compound & theory & remark & result \\
\hline
Pn-3m SiC2N4(110) on Fd-3m Ag2MoO4(110) & r²SCAN+rVV10 with HSE06 band edges & - & valence offset (film less substrate) -0.63 eV; conduction offset (film less substrate) 1.43 eV \\
P-3m1 Ag$_2$BaS$_2$(0001)/Pm-3m K$_3$OI(100) stack & r²SCAN+rVV10 with HSE06 band edges & - & valence offset (film less substrate) -0.48 eV; conduction offset (film less substrate) -0.85 eV \\
I-4 BPO4(100) on P-4m2 Si3Ge(112) [diamond structure (110)] & r²SCAN+rVV10 with HSE06 band edges & - & valence offset (film less substrate) -5.82 eV; conduction offset (film less substrate) 2.99 eV \\
I-42d CuAlS$_2$(103)/I-42d CuGaS$_2$(103) stack, lattice match 4 & r²SCAN+rVV10 & not checked against measurements & valence offset (film less substrate) -0.19 eV; conduction offset (film less substrate) 0.77 eV \\
Pm-3m CsPbCl3(100) on Cmcm AgCuS(010) & r²SCAN+rVV10 with HSE06 band edges & - & valence offset (film less substrate) -0.63 eV \\
Pnma LaRhO3(100) on Fm-3m K2Se(110) & r²SCAN+rVV10 with HSE06 band edges & - & valence offset (film less substrate) 0.73 eV; conduction offset (film less substrate) -0.08 eV \\
P-3m1 Hf$_2$N$_2$S(0001)/Fm-3m MgO(100) stack & r²SCAN+rVV10 with HSE06 band edges & - & valence offset (film less substrate) 1.71 eV; conduction offset (film less substrate) -3.23 eV \\
F-43m BP(110)/P-4m2 AlGaAs$_2$(112) [zincblende (110)] stack & r²SCAN+rVV10 with HSE06 band edges & - & valence offset (film less substrate) 0.12 eV; conduction offset (film less substrate) 0.32 eV \\